Computed values

| Crystal | Space group | System | Method | Vacuum work function [eV] |
|---|---|---|---|---|
| (10-13)-oriented WTiN2 surface | No. 194 | - | GGA-PBEsol | 3.51 |
| Ir2Sn3 | P-3m1 | (10-10) surface | r²SCAN | 4.43 |
| (021)-oriented YGe3 surface | No. 63 | - | r2SCAN+rVV10 | 4.56 |
| Y6Al2BC | Fm-3m | (331) surface | r²SCAN | 2.95 |
| (110)-oriented Zr2YN3 surface | No. 139 | - | r²SCAN | 1.94 |
| (011)-oriented Sc5BiSe4 surface | No. 71 | - | r²SCAN | 3.33 |
| (201)-oriented InAc2Ge2 surface | No. 127 | - | GGA-PBEsol | 3.24 |
| CsNdCuTe3 | P21/m | (001) surface | r2SCAN+rVV10 | 2.73 |
| (001)-oriented Cu2TlSe2 surface | No. 139 | - | r²SCAN | 3.65 |
| (001)-oriented MoTiC2 surface | No. 141 | - | GGA-PBEsol | 4.09 |
| (101)-oriented Bi2Rh2Sr surface | No. 129 | - | r²SCAN | 3.17 |
| (11-2)-oriented Al5Cu4Ni surface | No. 12 | spin-unpolarized | r²SCAN | 4.31 |
| (103)-oriented Be2Pt2Ca surface | No. 139 | - | LDA | 4.33 |
| (0001)-oriented Hg2Li surface | No. 180 | - | r²SCAN | 3.83 |
| (101)-oriented L10-ordered GaMn surface | - | - | r²SCAN | 4.54 |
| Mo2Tc | I4/mmm | (211) surface | r2SCAN+rVV10 | 4.20 |
| (111)-oriented Al3Ru surface | No. 221 | - | r²SCAN | 4.29 |
| (10-1)-oriented Ta4As3 surface | No. 12 | - | r2SCAN+rVV10 | 4.03 |
| (001)-oriented Pd5BaSb4 surface | No. 12 | - | r²SCAN | 3.25 |
| La2ThSc3Bi4Sb2 | C2/m | (10-1) surface | r²SCAN | 3.67 |
| (112)-oriented Zn2CoMn surface | No. 139 | - | r²SCAN | 4.65 |
| (210)-oriented ordered W0.75Mo0.25 surface | No. 223 | - | r²SCAN | 4.41 |
| (101)-oriented Tc2Nb2C3 surface | No. 12 | - | GGA-PBEsol | 4.18 |
| (211)-oriented indium bismuthide surface | No. 123 | - | GGA-PBEsol | 4.03 |